First-principles data

formula  case  functional  change in TiF height from 0 to 10.41 fs [angstrom]  change in TiF height from 0 to 22.28 fs [angstrom]  change in TiF height from 0 to 35.51 fs [angstrom]  change in TiF height from 0 to 50.51 fs [angstrom]  change in TiF height from 0 to 70.16 fs [angstrom]  change in TiF height from 0 to 92.61 fs [angstrom]
TiN(100) slab, bare before N was replaced by 3 F at 1.4 per nm²  recoil ejection of TiF from the surface, outward-normal kick to TiF (4× Ti-N, 1× Ti-F surface bonds, Ti at −1.79 Å relative to the highest atom), 0.71 nm² cell area, 0 K, one trajectory, 8.397 eV recoil  r2SCAN molecular dynamics  0.50  1.04  1.55  2.02  2.53  3.00